HSE06 on r2SCAN geometries run on In-Ga-O in the amorphous phase (In:Ga at. ratio 3:1), O atom (bonded to 3 In and 1 Ga; 3.47 Å from the defect) at interstitial H (charge +1; as a hydroxyl; nearest metals Ga at 2.5 Å, In at 2.7 Å, Ga at 2.9 Å, Ga at 3.2 Å and In at 3.2 Å) (remark: such values missed their lab check; a learned potential made the glass; the sign means little, as η is near 1) finished: ¹⁷O quadrupolar coupling constant C_Q = -2.27 MHz
HSE06 on r2SCAN geometries run on amorphous In-Ga oxide (In:Ga = 1:1), O atom (bonded to 1 In and 2 Ga at 1.93 to 2.18 Å), defect-free, quenched sample 1 (remark: such values missed their lab check; a learned potential made the glass) finished: ¹⁷O quadrupolar coupling constant C_Q = 5.05 MHz
r²SCAN run on low-density a-InGaZnO₄ (ρ = 4.75 g/cm³), O atom (bonded to 1 Ga and 2 Zn at 1.83 to 1.92 Å), quenched, defect-free, sample ID 2 (remark: such values missed their lab check; a learned potential made the glass) finished: ¹⁷O quadrupolar coupling constant C_Q = 5.04 MHz, electric-field-gradient (EFG) asymmetry η = 0.06
r²SCAN run on amorphous InGaZnO_x (In/Ga/Zn molar ratio 5/1/3), O atom (bonded to 3 In; 1.74 Å from the defect) at interstitial H (charge +1; as a hydroxyl; nearest metals Zn at 2.4 Å, In at 2.5 Å, In at 2.8 Å, In at 3.0 Å and In at 3.1 Å) (remark: such values missed their lab check; a learned potential made the glass) finished: ¹⁷O quadrupolar coupling constant C_Q = -3.39 MHz, electric-field-gradient (EFG) asymmetry η = 0.69
r2SCAN with semicore states run on amorphous In₂O₃, O atom (bonded to 4 In at 2.12 to 2.25 Å), quenched, defect-free, sample ID 4 (remark: such values missed their lab check; a learned potential made the glass) finished: ¹⁷O quadrupolar coupling constant C_Q = 2.03 MHz
LAK on r2SCAN geometries run on amorphous InGaZnO_x (In/Ga/Zn molar ratio 4/1/1), O atom (bonded to 4 In at 2.08 to 2.50 Å), quenched, defect-free, sample ID 2 (remark: such values missed their lab check; a learned potential made the glass) finished: ¹⁷O quadrupolar coupling constant C_Q = -2.43 MHz
r²SCAN run on amorphous InGaZnO_x (In/Ga/Zn molar ratio 2/2/1), O atom (bonded to 1 In, 1 Ga and 2 Zn; 3.31 Å from the defect) at interstitial H (charge -1; as H on metal; nearest metals Zn at 1.6 Å, In at 1.9 Å, In at 3.0 Å, Zn at 3.3 Å and Zn at 3.3 Å) (remark: such values missed their lab check; a learned potential made the glass; usually not the lowest form at this charge; includes a lasting rearrangement of the glass) finished: ¹⁷O quadrupolar coupling constant C_Q = 2.44 MHz, electric-field-gradient (EFG) asymmetry η = 0.87
LAK on r2SCAN geometries run on amorphous InGaZnO_x (In/Ga/Zn molar ratio 4/2/3), O atom (bonded to 4 In; 3.83 Å from the defect) at an O vacancy holding two H (charge 0; as two H on metals; the missing O was bonded to 3 In and 1 Zn; nearest metals Zn at 2.1 Å, In at 2.2 Å, In at 2.3 Å, In at 2.5 Å and Zn at 3.1 Å) (remark: such values missed their lab check; a learned potential made the glass) finished: ¹⁷O quadrupolar coupling constant C_Q = -3.12 MHz
LAK on r2SCAN geometries run on Ga-Zn-O in the amorphous phase (Ga:Zn at. ratio 2:1), O atom (bonded to 2 Ga and 2 Zn; 2.98 Å from the defect) at interstitial H (charge +1; as a hydroxyl; nearest metals Ga at 2.4 Å, Zn at 2.5 Å, Ga at 2.7 Å, Ga at 2.8 Å and Zn at 2.8 Å) (remark: such values missed their lab check; a learned potential made the glass) finished: ¹⁷O quadrupolar coupling constant C_Q = 3.46 MHz
r²SCAN run on amorphous InGaZnO_x (In/Ga/Zn molar ratio 2/1/2), O atom (bonded to 3 In and 1 Zn; 2.59 Å from the defect) at interstitial H (charge -1; as a hydroxyl; nearest metals Ga at 2.3 Å, In at 2.4 Å, Zn at 2.7 Å, In at 2.7 Å and Zn at 2.8 Å) (remark: such values missed their lab check; a learned potential made the glass; it may ionize in a larger cell; metals trap two of the electrons, and in HSE06 such forms are almost never as stable as charge +1) finished: ¹⁷O quadrupolar coupling constant C_Q = 2.26 MHz, electric-field-gradient (EFG) asymmetry η = 0.48
r²SCAN run on amorphous In-Ga-Zn oxide (In:Ga:Zn = 1:3:6), O atom (bonded to 1 Ga and 2 Zn; 2.98 Å from the defect) at an O vacancy holding one H (charge +1; as H on metal; the missing O was bonded to 1 Ga and 3 Zn; nearest metals Zn at 1.8 Å, Zn at 1.9 Å, Zn at 2.3 Å, Ga at 2.8 Å and Zn at 3.3 Å) (remark: such values missed their lab check; a learned potential made the glass) finished: ¹⁷O quadrupolar coupling constant C_Q = 5.85 MHz, electric-field-gradient (EFG) asymmetry η = 0.24
LAK on r2SCAN geometries run on amorphous InGaZnO_x (In/Ga/Zn molar ratio 3/1/1), O atom (bonded to 2 In and 1 Ga; 2.87 Å from the defect) at an O vacancy (charge 0; the missing O was bonded to 1 In and 2 Ga; nearest metals Ga at 1.6 Å, In at 1.7 Å, Ga at 2.4 Å, Zn at 2.6 Å and In at 3.4 Å) (remark: such values missed their lab check; a learned potential made the glass) finished: ¹⁷O quadrupolar coupling constant C_Q = 4.13 MHz
r²SCAN run on amorphous In-Ga-Zn oxide (In:Ga:Zn = 1:3:2), O atom (bonded to 2 In and 2 Ga; 3.09 Å from the defect) at an O vacancy holding two H (charge 0; as two H on metals; the missing O was bonded to 1 In, 1 Ga and 2 Zn; nearest metals Zn at 1.7 Å, Ga at 1.9 Å, Zn at 2.3 Å, In at 2.4 Å and Zn at 3.5 Å) (remark: such values missed their lab check; a learned potential made the glass) finished: ¹⁷O quadrupolar coupling constant C_Q = 1.51 MHz, electric-field-gradient (EFG) asymmetry η = 0.51
r²SCAN run on amorphous InGaZnO_x (In/Ga/Zn molar ratio 1/2/1), O atom (bonded to 1 In and 2 Ga; 3.52 Å from the defect) at interstitial H (charge +1; as a hydroxyl; nearest metals Zn at 2.5 Å, Zn at 2.5 Å, Zn at 2.5 Å, Ga at 3.2 Å and Ga at 3.2 Å) (remark: such values missed their lab check; a learned potential made the glass) finished: ¹⁷O quadrupolar coupling constant C_Q = 5.79 MHz, electric-field-gradient (EFG) asymmetry η = 0.41
r²SCAN run on amorphous Ga₂O₃, O atom (bonded to 3 Ga at 1.84 to 1.89 Å), quenched, defect-free, sample ID 1 (remark: such values missed their lab check; a learned potential made the glass) finished: ¹⁷O quadrupolar coupling constant C_Q = 5.73 MHz, electric-field-gradient (EFG) asymmetry η = 0.07
LAK on r2SCAN geometries run on In-Zn-O in the amorphous phase (In:Zn at. ratio 1:5), O atom (bonded to 1 In and 3 Zn at 1.93 to 2.26 Å), quenched, defect-free, sample ID 1 (remark: such values missed their lab check; a learned potential made the glass; the sign means little, as η is near 1) finished: ¹⁷O quadrupolar coupling constant C_Q = 0.73 MHz
r²SCAN run on amorphous InGaZnO_x (In/Ga/Zn molar ratio 5/1/6), O atom (bonded to 1 In and 3 Zn; 2.81 Å from the defect) at interstitial H (charge -1; as H on metal; nearest metals Zn at 1.7 Å, Zn at 1.7 Å, Zn at 1.8 Å, In at 2.9 Å and Zn at 3.3 Å) (remark: such values missed their lab check; a learned potential made the glass; usually not the lowest form at this charge; includes a lasting rearrangement of the glass) finished: ¹⁷O quadrupolar coupling constant C_Q = -3.62 MHz, electric-field-gradient (EFG) asymmetry η = 0.46
r2SCAN with semicore states run on amorphous In-Ga-Zn oxide (In:Ga:Zn = 10:1:1), O atom (bonded to 4 In at 2.19 to 2.30 Å), defect-free, quenched sample 3 (remark: such values missed their lab check; a learned potential made the glass) finished: ¹⁷O quadrupolar coupling constant C_Q = 2.60 MHz
LAK on r2SCAN geometries run on Ga-Zn-O in the amorphous phase (Ga:Zn at. ratio 1:2), O atom (bonded to 4 Zn; 2.98 Å from the defect) at an O vacancy (charge 0; the missing O was bonded to 1 Ga and 3 Zn; nearest metals Zn at 1.5 Å, Ga at 1.7 Å, Zn at 2.0 Å, Zn at 3.1 Å and Zn at 3.2 Å) (remark: such values missed their lab check; a learned potential made the glass) finished: ¹⁷O quadrupolar coupling constant C_Q = 2.35 MHz
LAK on r2SCAN geometries run on amorphous In-Ga-Zn oxide (In:Ga:Zn = 3:1:2), O atom (bonded to 1 In, 2 Ga and 1 Zn; to 1 In, 1 Ga and 1 Zn without the defect; 2.70 Å from the defect) at interstitial H (charge -1; as H on metal; nearest metals Zn at 1.7 Å, Zn at 1.7 Å, In at 3.0 Å, In at 3.2 Å and Ga at 3.3 Å) (remark: such values missed their lab check; a learned potential made the glass; the structure isn't a minimum in HSE06; usually not the lowest form at this charge; includes a lasting rearrangement of the glass) finished: ¹⁷O quadrupolar coupling constant C_Q = -4.23 MHz
LAK on r2SCAN geometries run on amorphous InGaZnO_x (In/Ga/Zn molar ratio 1/1/2), O atom (bonded to 2 In and 2 Zn; 3.66 Å from the defect) at interstitial H (charge +1; as a hydroxyl; nearest metals In at 2.5 Å, Zn at 2.5 Å, In at 2.7 Å, In at 2.7 Å and Zn at 2.7 Å) (remark: such values missed their lab check; a learned potential made the glass) finished: ¹⁷O quadrupolar coupling constant C_Q = 2.21 MHz
r²SCAN run on amorphous In-Ga-Zn oxide (In:Ga:Zn = 1:4:1), O atom (bonded to 1 In and 3 Ga; 3.70 Å from the defect) at interstitial H (charge +1; as a hydroxyl; nearest metals In at 2.5 Å, In at 2.7 Å, Ga at 3.0 Å, In at 3.2 Å and In at 3.3 Å) (remark: such values missed their lab check; a learned potential made the glass) finished: ¹⁷O quadrupolar coupling constant C_Q = 4.01 MHz, electric-field-gradient (EFG) asymmetry η = 0.44
HSE06 on r2SCAN geometries run on In-Ga-O in the amorphous phase (In:Ga at. ratio 1:2), O atom (bonded to 2 In and 2 Ga at 1.90 to 2.27 Å), quenched, defect-free, sample ID 2 (remark: such values missed their lab check; a learned potential made the glass) finished: ¹⁷O quadrupolar coupling constant C_Q = -2.60 MHz
r2SCAN with semicore states run on amorphous In-Ga-Zn oxide (In:Ga:Zn = 2:1:1), O atom (bonded to 2 In and 1 Zn at 1.95 to 2.13 Å), defect-free, quenched sample 7 (remark: such values missed their lab check; a learned potential made the glass) finished: ¹⁷O quadrupolar coupling constant C_Q = -2.57 MHz